| Compound | Symmetry | Case | Functional | Remark | Result |
|---|---|---|---|---|---|
| monoclinic Ba3Mn3Zn3Se8S | Cm | widely separated impurity pair | DFT (r2SCAN) | not the ground state | net spin magnetisation per cell 30 μ_B; maximum atom-resolved spin moment 4.592 μ_B; defect pairing energy (negative when pairing is favourable) -0.108 eV |
| triclinic Pb7S2Se3Te2 | P-1 | neutral Pb monovacancy (next to 1 S and 5 Se), 28-atom simulation cell, with respect to the elemental phases | DFT (PBEsol) | - | formation energy 2.14 eV |
| orthorhombic Mo12Ir2PtAl | Pmm2 | neutral Mo monovacancy (next to 2 Ir, 10 Mo and 2 Pt), 32 atoms per supercell | hybrid DFT (HSE06) | - | DOS near EF (about ±0.4 eV) 0.646 states/eV per atom |
| CdHg2SeTe2 | Cm | neutral Cd interstitial, 36-atom cell | hybrid DFT (HSE06) | doubtful | net spin magnetisation per cell 0.250 μ_B; maximum atom-resolved spin moment 0.081 μ_B |
| BaCa2Ti3F18 | Immm | - | DFT (PBEsol) | - | ΔHf -3.65 eV per atom |
| hexagonal Nb2GaN | P6_3/mmc | neutral Nb antisite on the Ga site, 32 atoms per supercell | DFT (r2SCAN) | doubtful: it relaxed to a cell whose proportions differ from the given one's by over 8% | DOS near EF (about ±0.4 eV) 0.420 states/eV per atom |
| rhombohedral Ni3CuS8 | R-3 | neutral S monovacancy (next to 1 Cu, 2 Ni and 1 S), 24 atoms per supercell | PBEsol+DMFT | - | long-time d-shell moment in the paramagnet (maximum over sites) 0.432 μ_B; maximum equal-time d-shell moment 1.129 μ_B |
| Pd3AuSn | - | slab cut parallel to the (001) plane, slab thickness of about 9 Å, indexed in the ordered cell, Sn atoms nearest the surface replaced with Ag | DFT (PBEsol) | - | electron work function 5.17 eV |
| monoclinic La2PdAl2 | C2/m | - | r2SCAN+rVV10 | - | DOS near EF (about ±0.4 eV) 0.704 states/eV per atom |
| tetragonal ScPt6Zn | P4/mmm | Ga-on-Zn substitution, 1 of 4 replaced | BEEF-vdW | - | DOS near EF (about ±0.4 eV) 0.712 states/eV per atom |
| triclinic CaHBr2 | P-1 | I-on-Br substitution (site 2 of 2), 1 of 16 replaced | r2SCAN+SOC | doubtful: it includes the strain energy of another functional's geometry | substitution energy E_sub 0.65 eV |
| Mg2CdZnO4 | I-42m | (100) surface, 11.8 Å film | DFT-LDA | doubtful: it includes the strain energy of another functional's geometry | E_surf 2.59 J/m² |
| cubic Rb2ReBr6 | Fm-3m | - | DFT (PBEsol) | not the ground state | bulk elastic modulus 13 GPa |
| tetragonal Y2HfPt3Si4 | P-4m2 | neutral Y monovacancy, 30-atom simulation cell, with respect to the elemental phases | r2SCAN+SOC | doubtful: it includes the strain energy of another functional's geometry | formation energy 4.37 eV |
| Ca3SbBr3 | Pm-3m | - | mBEEF | - | volume 33.4 Å³ per atom |
| monoclinic Pt2Cu3 | Pm | neutral N interstitial defect, 30-site supercell, μ_Cu at the Cu-rich limit | vdW-DF-cx | doubtful: it includes the strain energy of another functional's geometry | formation energy 1.89 eV |
| L10 manganese aluminum | - | Pd-on-Al substitution, 1 of 16 replaced | hybrid DFT (HSE06) | doubtful | substitution energy E_sub -1.56 eV |
| tetragonal Fe4Al3(001) surface | I4/mmm | film 9.8 angstroms in thickness | DFT (r2SCAN) | - | magnetic moment per atom 1.34 μB/atom |
| orthorhombic HfTiV2Mo8 | Pmm2 | - | PET-OMat-S (machine-learned potential) | - | polycrystalline shear wave velocity 2.281 km/s; Debye temperature (elastic) 299.0 K |
| In3Ga4PAs6 | Cm | Ge substituting for As (site 5 of 6), 5.56% Ge | DFT-LDA | - | computed energy gap between occupied and unoccupied states 0.000 eV |
| MgYAuCu | F-43m | - | SevenNet-0 (machine-learned potential) | - | polycrystalline longitudinal sound velocity 3.343 km/s; polycrystalline shear wave velocity 1.066 km/s; Debye temperature (elastic) 133.5 K |
| LiNbO2 | P63/mmc | - | HISS | - | computed largest Eg near the Fermi energy 2.744 eV; computed energy gap between occupied and unoccupied states 2.744 eV |
| AlB2-type yttrium diboride | - | Rh-on-Y substitution, 1 of 8 replaced | DFT-LDA | - | DOS near EF (about ±0.4 eV) 0.278 states/eV per atom |
| orthorhombic ordered Hf0.5Ti1.5Ga | Pmc2_1 | neutral Ga monovacancy (next to 1 Hf and 8 Ti), 24-atom simulation cell, with respect to the elemental phases | hybrid DFT (HSE06) | doubtful: it includes the strain energy of another functional's geometry | formation energy 2.88 eV |
| cubic TiTaMoIr(110) surface | F-43m | film 6.6 angstroms in thickness | PET-MAD-S 1.6 (machine-learned potential) | - | E_surf 2.90 J/m² |
| tetragonal Ta4N5(100) surface | I4/m | film 10.2 angstroms in thickness | DFT (PBEsol) | - | computed energy band gap 0.00 eV |
| triclinic W2VMoS2Te5Se | P1 | - | PET-MAD-S 1.6 (machine-learned potential) | doubtful: it includes the strain energy of another functional's geometry | enthalpy of mixing ΔH_mix from the Cm end members W2Mo2S2Te5Se and W2V2S2Te5Se -6.955 meV per atom |
| monoclinic Hf2Ti6C5 | Cm | Ta-on-Hf substitution (4-fold site), 1 of 4 replaced | SevenNet-l3i5 (machine-learned potential) | - | substitution energy E_sub 0.19 eV |
| trigonal Ga6P2AsSb3 | P3m1 | neutral Sb antisite on the P site (site 1 of 2), 36-atom simulation cell, with respect to the elemental phases | hybrid DFT (HSE06) | doubtful: it includes the strain energy of another functional's geometry | formation energy 0.21 eV |
| double perovskite Sr2AlTaO6 | Fm-3m | Y substituting for Sr, 12.5% Y | DFT (PBEsol) | - | computed largest Eg near the Fermi energy 3.887 eV; computed energy gap between occupied and unoccupied states 0.000 eV |
| Ti3SnC | C2/m | W substituting for Ti (site 2 of 2), 1 in 18 | DFT (PBEsol) | - | DOS near EF (about ±0.4 eV) 0.943 states/eV per atom |
| monoclinic VMoS3Se | Cm | - | SOGGA11 | - | DOS near EF (about ±0.4 eV) 0.410 states/eV per atom; DOS spin polarization near EF -7.74 %; maximum atom-resolved spin moment 0.448 μ_B |